tetragonal Ru4SrCsAs4 [P4/mmm] was studied in PBEsol, where its magnetic moment equals 0.00 μB per atom.
A (3 1 1)-oriented surface of cubic W17Ti15 [Fm-3m] was studied in r²SCAN, where its surface energy equals 2.91 J/m².
Fe3Al4 [C2/m] was studied in r²SCAN, where its root-mean-square Fermi velocity equals 2.08 10⁵ m/s, its plasma frequency along a equals 1.71 eV, its plasma frequency along b equals 1.82 eV and its plasma frequency along c equals 1.11 eV.
Within r²SCAN, Mo3Ge2N2 [P-6m2] is found to have a shear modulus of 108 GPa and a Young's modulus of 280 GPa.